First-principles data

rev-vdW-DF2 predicts that the surface reaction SiCl(ads) → Cl(ads) + Si(ads) on Ru(0001) (remark: this method missed its lab check) has a transition-state energy relative to the adsorbed reactant of 0.45 eV.
RPBE//rev-vdW-DF2 predicts that surface decomposition of AlF₂I* to AlFI* + F* on the Al termination of Al₃Ti(110) has a transition-state energy relative to the adsorbed reactant of 0.57 eV and an apparent activation energy relative to the gas-phase reactant of -0.96 eV.
r2SCAN+rVV10//rev-vdW-DF2 predicts that the elementary step cyclo[C(CH₂CH₃)(SiH₂)CHCHCHCH]* → C5H4Et* + SiH₂* on the silicon-terminated NiSi₂(111) surface (remark: the same calculation in rev-vdW-DF2 missed its lab check) has a transition-state energy relative to the adsorbed reactant of 1.10 eV.
r2SCAN+rVV10//rev-vdW-DF2 predicts that the decomposition of surface-bound SiHCl₃ to surface-bound SiHCl₂ and chlorine adatom on Mo(110) (remark: the same calculation in rev-vdW-DF2 missed its lab check; the path may rise further; it probably has a faster way to split; only an estimate, as no saddle converged; further bonds break past the saddle) has a transition-state energy relative to the adsorbed reactant of 0.17 eV and an apparent activation energy relative to the gas-phase reactant of -0.57 eV.
rev-vdW-DF2 gives the reaction Mo((CH3)3CN)2* → Mo(CH3C(CH2)(CH3)N)((CH3)3CN)* + H* on Si-terminated tetragonal MoSi2(112) (remark: this method missed its lab check) a transition-state energy relative to the adsorbed reactant of 1.78 eV.
rev-vdW-DF2 predicts that splitting of CC(O)CHC(C)O* into co-products CHC(C)O* and CCO* on the (211) face of rhodium (remark: this method missed its lab check) has a transition-state energy relative to the adsorbed reactant of 1.38 eV.
RPBE//rev-vdW-DF2 predicts that the dissociation of adsorbed CH₃NCH into adsorbed CH₂NCH and adsorbed H on the Ru/Si-terminated (110) surface of CsCl-type RuSi has a transition-state energy relative to the adsorbed reactant of 1.67 eV.
optB88-vdW//rev-vdW-DF2 predicts that bond scission in CH₃NC* to give CH₃N* and C* on the C49-TiSi₂(021) slab terminated by Si atoms (bulk cell with a < c < b) (remark: the same calculation in rev-vdW-DF2 missed its lab check) has a transition-state energy relative to the adsorbed reactant of 0.74 eV.
optB88-vdW//rev-vdW-DF2 gives Al(CH₃CH(CH₂)CH₃)3I* → Al(CH₃CH(CH₂)CH₃)2I* + CH₃CH(CH₂)CH₃* on the Al/Sc-terminated Al₃Sc(111) surface (remark: the same calculation in rev-vdW-DF2 missed its lab check; an adsorbate has partly split) a transition-state energy relative to the adsorbed reactant of 0.55 eV.
rev-vdW-DF2 gives formation of cyclo[CH(O)CHCH₂CHCHCH]* and H* from cyclo[CH(O)CHCH₂CH₂CHCH]* on the Ir(111) facet (remark: this method missed its lab check) a transition-state energy relative to the adsorbed reactant of 0.24 eV.
r2SCAN+rVV10//rev-vdW-DF2 predicts that the decomposition of surface-bound CCO to surface-bound C2 and oxygen adatom on Cu(111) (remark: the same calculation in rev-vdW-DF2 missed its lab check) has a transition-state energy relative to the adsorbed reactant of 3.01 eV.
rev-vdW-DF2 gives the reaction Al(iPr-amd)(CH3)2* → Al(CH3)2* + iPr-amd* on Al-terminated θ-CuAl2(001) (iPr-amd: N,N'-diisopropylacetamidinate) (remark: this method missed its lab check) a transition-state energy relative to the adsorbed reactant of 0.25 eV and an apparent activation energy relative to the gas-phase reactant of -0.74 eV.
optB88-vdW//rev-vdW-DF2 predicts that the decomposition of surface-bound BHCl to surface-bound BH and chlorine adatom on W(110) (remark: the same calculation in rev-vdW-DF2 missed its lab check) has a transition-state energy relative to the adsorbed reactant of 0.43 eV.
r2SCAN+rVV10//rev-vdW-DF2 predicts that the surface reaction Pt(PF₃)₄(a) → Pt(PF₃)₃(a) + PF₃(a) over Si-terminated PtSi(011) (axes b < a < c) (remark: the same calculation in rev-vdW-DF2 missed its lab check; DFT didn't follow the whole path) has a transition-state energy relative to the adsorbed reactant of 0.34 eV and an apparent activation energy relative to the gas-phase reactant of -0.31 eV.
RPBE//rev-vdW-DF2 predicts that the reaction N2* → 2 N* on Ni/Si-terminated NiSi(010) (axes b < a < c) (remark: a much lower path may exist) has a transition-state energy relative to the adsorbed reactant of 1.92 eV and an apparent activation energy relative to the gas-phase reactant of 1.96 eV.
r2SCAN+rVV10//rev-vdW-DF2 gives surface decomposition of AlBrCl* to AlCl* + Br* on the Al termination of Al₃Ta(110) (remark: the same calculation in rev-vdW-DF2 missed its lab check) a transition-state energy relative to the adsorbed reactant of 0.68 eV.
r2SCAN+rVV10//rev-vdW-DF2 gives the reaction Ti(CH3NCH2)* → Ti* + CH3NCH2* on N/Ti-terminated TiN(100) (remark: the same calculation in rev-vdW-DF2 missed its lab check) a transition-state energy relative to the adsorbed reactant of 1.91 eV.
RPBE//rev-vdW-DF2 gives surface decomposition of MoO₂I* to MoO₂* + I* on the Si termination of Mo₃Si(110) (remark: the saddle is mainly another motion than the bond's breaking) a transition-state energy relative to the adsorbed reactant of 0.39 eV.
optB88-vdW//rev-vdW-DF2 gives the reaction SiF2I* → SiFI* + F* on Si-terminated IrSi(011) (axes b < a < c) (remark: the same calculation in rev-vdW-DF2 missed its lab check) a transition-state energy relative to the adsorbed reactant of 0.49 eV.
RPBE//rev-vdW-DF2 gives the elementary step SiHN(CH₃)₂* + * → N(CH₃)₂* + SiH* on Si-terminated TaSi₂(101̄2) a transition-state energy relative to the adsorbed reactant of 0.23 eV.
RPBE//rev-vdW-DF2 gives CH₃CH₂CH₂(ads) → CH₃CHCH₂(ads) + H(ads) on RhAl(110) with mixed Al/Rh termination a transition-state energy relative to the adsorbed reactant of 0.56 eV.
RPBE//rev-vdW-DF2 predicts that Cl loss from SiCl₂OCH(CH₂N(CH₃)₂)(CH₃)* to give SiClOCH(CH₂N(CH₃)₂)(CH₃)* + Cl* on the Ni-terminated (100) facet of δ-Ni₂Si (axis order b < a < c) has a transition-state energy relative to the adsorbed reactant of 0.23 eV.
r2SCAN+rVV10//rev-vdW-DF2 gives the reaction AlCpCl2* → AlCl2* + (Cp)* on Al-terminated γ-TiAl(110) (remark: the same calculation in rev-vdW-DF2 missed its lab check; the slab's lower magnetic state isn't used) a transition-state energy relative to the adsorbed reactant of 0.43 eV and an apparent activation energy relative to the gas-phase reactant of -1.60 eV.
RPBE//rev-vdW-DF2 predicts that CH₂OH* → CH₂* + OH* on the N-terminated ε-TaN(101̄1) surface has a transition-state energy relative to the adsorbed reactant of 0.42 eV.
r2SCAN+rVV10//rev-vdW-DF2 predicts that surface decomposition of SiF₃I* to SiF₃* + I* on the Si termination of NbSi₂(101̄2) (remark: the same calculation in rev-vdW-DF2 missed its lab check) has a transition-state energy relative to the adsorbed reactant of 0.17 eV and an apparent activation energy relative to the gas-phase reactant of -0.19 eV.
r2SCAN+rVV10//rev-vdW-DF2 predicts that the reaction O2* → 2 O* on Al-terminated RuAl(100) (remark: the same calculation in rev-vdW-DF2 missed its lab check; it probably has a faster way to split; the saddle is mainly another motion than the bond's breaking) has a transition-state energy relative to the adsorbed reactant of 0.07 eV and an apparent activation energy relative to the gas-phase reactant of -3.12 eV.